Within rev-vdW-DF2, the reaction HCl* → Cl* + H* on Si-terminated tetragonal WSi2(112) precovered with 12.1 F per nm² (1.24 nm² cell) (remark: the layer has a lower arrangement that the search missed; the surface itself rearranges; the layer rearranges into a higher form than its reference, and a lower one may exist; the search may have missed a lower arrangement of the layer; may include a further rebuilding of the surface; the saddle is mainly another motion than the bond's breaking) is found to have a Cl-H distance in the transition state (breaking bond) of 1.31 Å, a magnitude of the transition state's imaginary frequency (rigid slab) of 69 cm-1, a net Bader charge on the adsorbate in the transition state of 0.03 e and a zero-point correction to the forward barrier of -0.01 eV.